Simulation summary

## non-crystalline In-Zn oxide of metal composition In:Zn = 5:1, In atom (bonded to 6 O at 2.07 to 2.28 Å), pristine structure from quench run 3
r2SCAN meta-GGA results
remark: such values missed their lab check, which had only other elements; a learned potential made the glass; the sign means little, as η is near 1
¹¹⁵In NMR quadrupolar coupling parameter C_Q: 146 MHz
EFG asymmetry parameter η: 0.94

## non-crystalline In-Ga oxide of metal composition In:Ga = 1:2, In atom (with a share of the trapped electrons; neighbours O at 2.14, 2.23, 2.25 and 2.30 Å; nearest metal Ga at 2.77 Å; 2.23 Å from the defect) at an O vacancy holding one H (charge -1; as H on metal; the missing O was bonded to 3 Ga; nearest metals Ga at 1.6 Å, In at 2.2 Å, Ga at 2.3 Å, Ga at 2.9 Å and Ga at 3.4 Å)
HSE06 on r²SCAN geometries results
remark: such values missed their lab check, which had only other elements; a learned potential made the glass; metals trap two of the electrons, and in HSE06 such forms are almost never as stable as charge +1
¹¹⁵In NMR quadrupolar coupling parameter C_Q: -226 MHz
EFG asymmetry parameter η: 0.59

## amorphous multicomponent oxide with In, Ga and Zn cations in a mole ratio of 3:2:1, In atom (with a share of the trapped electrons; neighbours O at 2.18, 2.21, 2.23 and 2.32 Å; nearest metal In at 3.19 Å; 1.69 Å from the defect) at an O vacancy (charge 0; the missing O was bonded to 3 In; nearest metals In at 1.7 Å, In at 2.0 Å, In at 2.3 Å, Ga at 3.0 Å and Ga at 3.5 Å)
LAK on r²SCAN geometries results
remark: such values missed their lab check, which had only other elements; a learned potential made the glass
¹¹⁵In NMR quadrupolar coupling parameter C_Q: -116 MHz
EFG asymmetry parameter η: 0.45

## amorphous In-Ga-Zn oxide (In:Ga:Zn = 1:4:1), In atom (bonded to 5 O; to 4 O without the defect; 2.76 Å from the defect) at an O vacancy holding two H (charge +2; as one H on metal and a hydroxyl; the missing O was bonded to 1 In, 1 Ga and 1 Zn; nearest metals Ga at 2.0 Å, In at 2.2 Å, Zn at 2.2 Å, Ga at 3.2 Å and Ga at 3.8 Å)
LAK on r²SCAN geometries results
remark: such values missed their lab check, which had only other elements; a learned potential made the glass
¹¹⁵In NMR quadrupolar coupling parameter C_Q: 188 MHz